Computed values

Calculations on LaPd2Si (space group R-3m) with DFT (PBEsol) yield a density of states within about 0.2 eV of the Fermi level of 0.514 states/eV per atom, a mean Fermi velocity of 5.744 10⁵ m/s, a shear modulus (Hill average) of 27.97 GPa, a Young's modulus (Hill average) of 77.23 GPa, an elastic constant C11 of 170.3 GPa and an elastic constant C12 of 87.92 GPa.

Calculations on intermetallic NbIr (space group P4/mmm) with HSE06 hybrid DFT yield a density of states within about 0.2 eV of the Fermi level of 0.667 states/eV per atom and a mean Fermi velocity of 7.311 10⁵ m/s.

With OFR2, we obtain for PtTe (space group R-3m) (+1.6% biaxial strain in the (0001) plane) a density of states within about 0.2 eV of the Fermi level of 0.480 states/eV per atom and a mean Fermi velocity of 7.715 10⁵ m/s.

Calculations on SnGe5 (tin germanide) (space group P3m1) (at a pressure of 1.5 GPa) with HSE06 hybrid DFT yield a density of states within about 0.2 eV of the Fermi level of 0.015 states/eV per atom.

Calculations on alpha-ThSi2-type LaGe2 (space group I41/amd) with MS2 yield a density of states within about 0.2 eV of the Fermi level of 0.371 states/eV per atom.

Calculations on Ba2HfFeO6 (barium hafnium iron oxide) (space group Fm-3m) with DFT-LDA yield a density of states within about 0.2 eV of the Fermi level of 0.354 states/eV per atom, a spin polarisation near the Fermi level of -1.43 % and a largest spin moment on one atom of 2.766 μB.

With r2SCAN meta-GGA, we obtain for Ba4O3F (space group Pm-3m) a density of states within about 0.2 eV of the Fermi level of 0.232 states/eV per atom.

Calculations on NbBSe (space group R-3m) with optB86b-vdW yield a density of states within about 0.2 eV of the Fermi level of 0.242 states/eV per atom.

With rSCAN, we obtain for Sr2Zn3 (space group P-3m1) a density of states within about 0.2 eV of the Fermi level of 0.708 states/eV per atom.

With DFT (PBEsol), we obtain for AlWCN (space group P3m1) a density of states within about 0.2 eV of the Fermi level of 0.248 states/eV per atom, a mean Fermi velocity of 3.963 10⁵ m/s, a shear modulus (Hill average) of 68.29 GPa, a Young's modulus (Hill average) of 185.8 GPa, an elastic constant C11 of 354.9 GPa and an elastic constant C12 of 161.3 GPa.

With PBEsol+SOC, we obtain for intermetallic Sc2Ru3Ir (space group R-3m) a density of states within about 0.2 eV of the Fermi level of 0.896 states/eV per atom.

With optB88-vdW, we obtain for MoPt2 (space group Immm) (-3% uniaxial strain along [010]) a density of states within about 0.2 eV of the Fermi level of 0.644 states/eV per atom, a mean Fermi velocity of 4.938 10⁵ m/s, an energy relative to the unstrained cell of 10.55 meV/atom and a uniaxial stress, positive in tension of -7.282 GPa.

Calculations on Ta2GaC MAX phase (under uniaxial strain of +1.2% in the [1-100] direction) with DFT-LDA yield a density of states within about 0.2 eV of the Fermi level of 0.400 states/eV per atom.

With r2SCAN meta-GGA, we obtain for intermetallic Ti3WZn2 (space group P4/mmm) (same cell size and shape as Ti3WAl2) a density of states within about 0.2 eV of the Fermi level of 0.753 states/eV per atom, a Drude plasma energy (mean over directions) of 3.372 eV, a Drude plasma energy (in the basal plane) of 3.830 eV, a Drude plasma energy (along c) of 2.183 eV, a resistivity times mean free path, ρλ (mean over directions) of 14.36 10⁻¹⁶ Ω m² and a resistivity times mean free path, ρλ (in the basal plane) of 11.33 10⁻¹⁶ Ω m².

With v2-sregTM, we obtain for intermetallic CrIr3 (space group Pm-3m) (biaxial ε_∥ = -0.75%, (110) plane) a density of states within about 0.2 eV of the Fermi level of 0.691 states/eV per atom, a mean Fermi velocity of 5.686 10⁵ m/s, a spin polarisation near the Fermi level of 43.31 % and a largest spin moment on one atom of 1.926 μB.

Calculations on TaO (tantalum oxide) (space group R-3m) with SCAN+rVV10 yield a density of states within about 0.2 eV of the Fermi level of 0.389 states/eV per atom and a mean Fermi velocity of 8.383 10⁵ m/s.

With DFT (PBEsol), we obtain for CaVB4 (calcium vanadium boride) (space group P6/mmm) (same cell size and shape as CaNbB4) a density of states within about 0.2 eV of the Fermi level of 0.424 states/eV per atom, a Drude plasma energy (mean over directions) of 3.891 eV, a Drude plasma energy (in the basal plane) of 4.319 eV, a Drude plasma energy (along c) of 2.846 eV, a resistivity times mean free path, ρλ (mean over directions) of 12.54 10⁻¹⁶ Ω m² and a resistivity times mean free path, ρλ (in the basal plane) of 10.65 10⁻¹⁶ Ω m².

With revTPSS, we obtain for TiV3Mo2C3 (space group P3m1) a density of states within about 0.2 eV of the Fermi level of 0.600 states/eV per atom.

With vdW-DF3-opt1, we obtain for Pd7Te (space group Fm-3m) a density of states within about 0.2 eV of the Fermi level of 1.368 states/eV per atom, a shear modulus (Hill average) of 34.34 GPa, a Young's modulus (Hill average) of 96.77 GPa, an elastic constant C11 of 198.7 GPa, an elastic constant C12 of 166.7 GPa and an elastic constant C44 of 56.96 GPa.

Calculations on AgCuPS4 (space group I-4) with DFT-LDA yield a density of states within about 0.2 eV of the Fermi level of 0.714 states/eV per atom.

Calculations on Ta2MoB4 (tantalum molybdenum boride) (space group Immm) with HSE06 hybrid DFT yield a density of states within about 0.2 eV of the Fermi level of 0.282 states/eV per atom.

Calculations on β-Sn (biaxial ε_∥ = +1.6%, (100) plane) with r2SCAN meta-GGA yield a density of states within about 0.2 eV of the Fermi level of 0.450 states/eV per atom, a mean Fermi velocity of 12.97 10⁵ m/s, an energy relative to the unstrained cell of 3.245 meV/atom and a mean in-plane stress, positive in tension of 1.032 GPa.

Calculations on intermetallic Pd2PtCu (space group P4/mmm) with HSE06 hybrid DFT yield a density of states within about 0.2 eV of the Fermi level of 0.883 states/eV per atom, a mean Fermi velocity of 4.004 10⁵ m/s, a shear modulus (Hill average) of 48.04 GPa, a Young's modulus (Hill average) of 132.5 GPa, an elastic constant C11 of 312.2 GPa and an elastic constant C12 of 107.0 GPa.

Calculations on K2WOCl5 (space group I4mm) (on the lattice of Rb2WOCl5) with v2-sregTM yield a density of states within about 0.2 eV of the Fermi level of 0.444 states/eV per atom.

Calculations on intermetallic MgLuAu2Zn2 (space group P-3m1) (same cell size and shape as MgLaAu2Zn2) with DFT (PBEsol) yield a density of states within about 0.2 eV of the Fermi level of 0.424 states/eV per atom, a Drude plasma energy (mean over directions) of 6.209 eV, a Drude plasma energy (in the basal plane) of 6.493 eV, a Drude plasma energy (along c) of 5.598 eV, a resistivity times mean free path, ρλ (mean over directions) of 11.23 10⁻¹⁶ Ω m² and a resistivity times mean free path, ρλ (in the basal plane) of 10.21 10⁻¹⁶ Ω m².

Calculations on Sc4InGeC2 (space group P-6m2) with r2SCAN meta-GGA yield a density of states within about 0.2 eV of the Fermi level of 0.335 states/eV per atom.

Calculations on HfCo2Si2 (space group I4/mmm) with DFT-LDA yield a density of states within about 0.2 eV of the Fermi level of 0.525 states/eV per atom.

Calculations on intermetallic Mn4Pt3Ni (space group P4/mmm) (same cell size and shape as Mn4Co3Ni) with r2SCAN meta-GGA yield a density of states within about 0.2 eV of the Fermi level of 0.507 states/eV per atom, a spin polarisation near the Fermi level of -50.52 % and a largest spin moment on one atom of 3.870 μB.

Calculations on CaCo2Ge2 (calcium cobalt germanide) (space group I4/mmm) with r2SCAN meta-GGA yield a density of states within about 0.2 eV of the Fermi level of 0.366 states/eV per atom, a Drude plasma energy (mean over directions) of 3.806 eV, a Drude plasma energy (in the basal plane) of 3.363 eV, a Drude plasma energy (along c) of 4.565 eV, a resistivity times mean free path, ρλ (mean over directions) of 18.23 10⁻¹⁶ Ω m² and a resistivity times mean free path, ρλ (in the basal plane) of 21.40 10⁻¹⁶ Ω m².

Calculations on intermetallic NiCu3Al4 (space group P4/mmm) with HSE06 hybrid DFT yield a density of states within about 0.2 eV of the Fermi level of 0.164 states/eV per atom.

Calculations on intermetallic CaPdSn (space group P4/nmm) with HISS yield a density of states within about 0.2 eV of the Fermi level of 0.484 states/eV per atom.

Calculations on SrPtP (strontium platinum phosphide) (space group P-6m2) with LAK yield a density of states within about 0.2 eV of the Fermi level of 0.396 states/eV per atom and a mean Fermi velocity of 6.975 10⁵ m/s.